First-principles data

Crystal	Symmetry	Case	Theory	Remark	Result
Zn4STe3	P3m1, no. 156	gold replacing zinc (Au_Zn) (site 4 of 4), 1-in-16 replacement	DFT (PBEsol)	-	substitution energy E_sub 1.2 eV
Y2Ir3GaSi4	P-4m2, no. 115	aluminum replacing gallium (Al_Ga), 1-in-4 replacement	rev-vdW-DF2	doubtful: it includes the strain energy of another functional's geometry	substitution energy E_sub -0.6 eV
Sc3Co2Pd	P4/mmm, no. 123	(110)-oriented surface, 4.4 Å thick film	DFT-LDA	-	mean density of states in a window of roughly ±0.2 eV centred on E_F 0.941 states/eV per atom; largest atomic spin magnetic moment 0.000 μB
Mg3ZrIr4	P4/mmm	Ru substituting for Ir, 1 in 16	r²SCAN+SOC	-	mean density of states in a window of roughly ±0.4 eV centred on E_F 0.469 states/eV per atom